Calculated properties

When H adatom on Si-terminated NiSi$_2$(111) at an Si precoverage of 10.4 nm⁻² (1.15 nm² cell) is calculated with rev-vdW-DF2, the shortest H-Si distance (adsorbate H, surface Si) is 1.50 Å. We ran r²SCAN on HSE06 geometries on the $\mathrm{V_{Ga}}$–$\mathrm{Te_{As}}$ center in zinc-blende GaAs (charge -1, spin 1/2, about Cs symmetry, nucleus: Ga with 4 As at 2.44 to 2.49 Å, 5.95 Å from the atom with the most spin, mean of 2 alike) (remark: sensitive to the k-mesh) and found that its spin density integrated over the atom's Voronoi cell is 0.018 electrons. When the band of the scissor of NH2 bonded to Hf (mixed with the scissor of NH2 bonded to Hf and Si; 3 modes per cell) at the reacting site before the step N-H* + N-Hf(NH2)3* → (N)2Hf(NH2)2* + NH3 (earlier: HfCl4 binds at N-H and loses Cl as HCl, then NH3 replaces the grafted group's Cl with NH2, releasing HCl (three times)) on β-Si$_3$N$_4$(0001) with surface densities of 6.0 nm⁻² for NH$_2$ and 6.0 nm⁻² for NH (1.5 nm² cell) is calculated with r²SCAN+rVV10 (remark: such values missed their lab check in r2SCAN+rVV10), the intensity-weighted mean harmonic frequency is 1545 cm⁻¹ and the harmonic frequency ω of the deuterated analog (D for H) is 1141 cm⁻¹. We ran harmonic transition-state theory on RPBE//rev-vdW-DF2 on the *Al(N(CH3)2)3 + *RuCl4 → *Al(N(CH3)2)3Cl + *RuCl3 step over the Al–Ru-terminated RuAl (110) facet (remark: further bonds break past the saddle) and found that its log10 of the site-normalized forward rate constant in s⁻¹ at unit coverages, 200 °C is 3.0, its log10 of the site-normalized forward rate constant in s⁻¹ at unit coverages, 300 °C is 4.9, its log10 of the site-normalized forward rate constant in s⁻¹ at unit coverages, 400 °C is 6.3 and its log10(k$_{rev}$/s⁻¹) at 300 °C, per site at unit coverages is 12.6.